Calculations on Sr2Zn2As3 (space group C2/m) with r2SCAN yield an electron density of states mass of 0.50 m_e, an effective density of conduction states at 300 K of 8.8e+18 per cm³, a distance to the next conduction band of 0.23 eV, a hole mass of 0.42 m_e, a hole density of states mass of 1.2 m_e and an effective density of valence states at 300 K of 3.1e+19 per cm³.
With r2SCAN shifted to the HSE06 gap, we obtain for tetragonal ordered MgSn$_{0.5}$Si$_{0.5}$P$_{2}$ (space group I-4, No. 82) a refractive index at long wavelengths of 2.81, an electronic permittivity of 7.90, a refractive index at 589 nm of 3.12, a birefringence at long wavelengths of 0.042, a birefringence at 589 nm of 0.077 and an onset of direct absorption at 1 per μm of 2.82 eV.
Calculations on cubic Mn$_{2}$Rh$_{2}$O$_{7}$ (space group Fd-3m, No. 227) with r2SCAN+U yield an electrons per atom (filled shells, Mn 3d) of 5.0, a band centre from the Fermi level (filled shells, Mn 3d) of -3.30 eV, an electrons per atom (filled shells, Rh 4d) of 6.8, a band centre from the Fermi level (filled shells, Rh 4d) of -3.50 eV, an electrons per atom (filled shells, O 2p) of 4.9 and a band centre from the Fermi level (filled shells, O 2p) of -3.76 eV.
Calculations on monoclinic Ir$_{3}$Zn$_{8}$ (space group C2/m, No. 12) with r2SCAN (remark: metallic, and in good metals electrons carry most of the heat) yield a bulk over shear modulus of 2.57, a longitudinal sound speed of 4.43 km/s, a transverse sound speed of 2.24 km/s, a mean sound speed of 2.51 km/s, a Debye temperature of 313 K and a minimum lattice thermal conductivity of 0.87 W/(m K).
With r2SCAN, we obtain for tetragonal Fe$_{2}$Pd$_{9}$Ag (space group P4/mmm, No. 123) a mean Bader basin volume (Fe) of 10.7 Å³, a mean Bader basin volume (Pd) of 15.6 Å³ and a mean Bader basin volume (Ag) of 15.1 Å³.
Calculations on triclinic La$_{6}$OsCl$_{10}$ (space group P-1, No. 2) with r2SCAN+rVV10 yield a nearest neighbours (La–Os) of 2.65 Å and a nearest neighbours (La–Cl) of 2.86 Å.
Calculations on tetragonal CaSc$_{2}$GaO (space group P4/mmm, No. 123) with r2SCAN yield a reflectance (450 nm) of 47 %, a reflectance (550 nm) of 54 %, a reflectance (633 nm) of 55 % and a reflectance (650 nm) of 55 %.
Calculations on monoclinic CrAt$_{2}$ (space group C2/m, No. 12) with r2SCAN+rVV10 yield a formation energy of -0.35 eV/atom.